First-principles data

Formula & Space group & System & Functional & Remark & Result \\
\hline
TiIr2Ga & P4/mmm & Sn-for-Ga substitution (Sn_Ga), substituted fraction x = 1/8 & vdW-DF-cx & doubtful: it includes the strain energy of another functional's geometry & ΔE_sub 1.04 eV \\
Co3PdNi6 (010) surface & P2_1/m & thickness t = 7.0 Å & HSE & doubtful & WF 4.29 eV \\
LaIr2Ga2 (100) surface & P4/nmm & thickness t = 4.3 Å & PET-OMAD-S (machine-learned potential) & - & γ_surf 1.25 J/m2 \\
Hf4VC5 & - & (001) film, roughly 11 Å in thickness, a {100} face of the cubic parent, outermost carbon substituted with boron & HSE & - & calculated band-gap energy 0.00 eV \\
Ti2NbVO8 (010) surface & Imm2 & thickness t = 9.8 Å & LDA & - & WF 5.49 eV \\
Cs2In2As2S & - & (110) film, ~12 Å thick, indexed on the ordered crystal's axes, outermost Cs replaced by Rb & GGA-PBEsol & - & VBM depth below vacuum 3.58 eV \\
AlB2-type TiB2 & - & Cl-for-B substitution (Cl_B), substituted fraction x = 1/16 & LDA & - & DOS within ~0.4 eV of EF 0.356 states/eV per atom \\
MnFeCoPd (110) surface & P4mm & thickness t = 7.7 Å & HSE & doubtful: it includes the strain energy of another functional's geometry & γ_surf 1.28 J/m2 \\